Calculated properties

| compound | space group | method | remark | result |
|---|---|---|---|---|
| monoclinic neodymium disulfide (100)/PbFCl-type NdSF(001) junction | - | r2SCAN+rVV10 with HSE06 band edges | 4f levels left out | hole barrier from NdS2 into NdSF 0.856 eV; electron barrier from NdSF into NdS2 -0.181 eV |
| hexagonal NdGa2(0001)/hexagonal cadmium selenide (0001)B, coincidence cell 3 | - | r2SCAN+rVV10 | this method failed a lab check: work of separation | ideal work of separation (W_sep) 2.47 J m⁻² |
| In0.0625Al0.25Ga0.6875As/In0.0625Al0.25Ga0.6875As0.9375Sb0.0625 heterojunction grown on GaAs(001) | - | HSE06 + SOC | - | electron barrier from In0.0625Al0.25Ga0.6875As into In0.0625Al0.25Ga0.6875As0.9375Sb0.0625 -0.0156 eV; hole barrier from In0.0625Al0.25Ga0.6875As into In0.0625Al0.25Ga0.6875As0.9375Sb0.0625 -0.114 eV; theoretical energy gap of In0.0625Al0.25Ga0.6875As 1.55 eV; theoretical energy gap of In0.0625Al0.25Ga0.6875As0.9375Sb0.0625 1.42 eV |
| orthorhombic V3B4(001)/orthorhombic iron diselenide (010), coincidence cell 3 | - | r2SCAN+rVV10 | this method failed a lab check: work of separation | ideal work of separation (W_sep) 2.80 J m⁻² |
| magnesium bromide/bismuth oxyiodide heterobilayer | - | r2SCAN+rVV10 with HSE06 band edges | - | electron barrier from BiOI into MgBr2 2.59 eV |
| orthorhombic SrNb6O16(010)/monoclinic arsenic telluride (001) junction | - | r2SCAN+rVV10 with HSE06 band edges | - | hole barrier from SrNb6O16 into As2Te3 -2.90 eV; electron barrier from As2Te3 into SrNb6O16 -0.422 eV |
| trigonal silver subfluoride (10-10) deposited on cubic aluminum arsenide (110) | - | r2SCAN+rVV10 with HSE06 band edges | this method failed a lab check: a barrier's change between two metals on one substrate | electron barrier height 1.45 eV; hole barrier height 0.530 eV |
| InOCl on GaS | - | r2SCAN+rVV10 with HSE06 band edges | this method failed a lab check: barrier for holes | hole barrier from GaS into InOCl 1.91 eV |
| trigonal Ga3FeMn4 | P-31m, #162 | DFT-r2SCAN | - | incompressibility 101 GPa |
| face-centered cubic aluminum(111)/cubic bismuth orthosilicate (100), coincidence cell 3 | - | r2SCAN+rVV10 | this method failed a lab check: work of separation | ideal work of separation (W_sep) 1.32 J m⁻² |
| MgS0.625Se0.125Te0.25/indium phosphide heterojunction grown on InP(110) | - | HSE06 + SOC | this method failed a lab check: barrier for electrons | electron barrier from MgS0.625Se0.125Te0.25 into InP -0.821 eV |
| Pm-3m Ca3SnO(110) on F-43m ZnTe(110) | - | r2SCAN+rVV10 | - | ideal work of separation (W_sep) 0.715 J m⁻²; shortest nearest-neighbor distance across the interface 2.52 angstrom; interface dipole (ID) -1.71 eV |